Calculated properties

Compound; Symmetry; Case; experiment; Method; Bulk modulus B_0 [GPa]
Hg₅MgS₂Te₄; #156; -; -; r²SCAN; 43
NbKSe₂; #194; -; -; optB88-vdW; 60
Al₅PtRu₅Nb; #119; -; -; SevenNet-l3i5 (machine-learned potential); 211
ordered YZrSe₁.₅S₁.₅; #6; -; -; PBEsol; 37
NiRbO₆I; #149; -; -; LDA+U; 68
Hf5C4O; R-3m; -; -; MACE-MPA-0 (machine-learned potential); 244
CrV₂Si₆; #21; -; -; PET-OMat-S (machine-learned potential); 182
Ag₂TeI₆; #148; -; -; rVV10; 22
MgCr₄; #87; using the Cr₄Al cell parameters; -; PBEsol; 233
MgAt2; I-42d; -; -; PBEsol; 8
GaCd₃Sr₄; #25; -; -; PBEsol; 27
Pb₂BaCs₂Te₄; #12; -; -; MACE-MPA-0+D3(BJ) (machine-learned potential); 14
CO₂-V; -; -; bulk modulus = 114 GPa (V (partially collapsed β-cristobalite), EOS fit to data up to 120 GPa, XRD equation of state); GAM; 154
SnNiRu₂Si₂; #123; -; -; PBEsol; 203
WRuO₅; #38; -; -; PET-OMat-S (machine-learned potential); 186
SnY₄N₅; #87; -; -; PET-MAD-S 1.6 (machine-learned potential); 142
AlRhMnNb; #216; -; -; PBEsol; 226
VAg₃S₃Te; #160; -; -; r²SCAN; 23
RbCoO6Br; P312; -; -; MACE-MPA-0 (machine-learned potential); 61
CdRb₄As₂; #166; using the K₄CdAs₂ cell parameters; -; PBEsol; 22
IrSF; #156; -; -; r²SCAN+D3(BJ); 64
K₂Se₅; #12; -; -; r²SCAN; 20
Y₃O₂; #166; using the Y₃N₂ cell parameters; -; MACE-MPA-0 (machine-learned potential); 61
Fe₄Pd; #12; -; -; EAM (force field); 180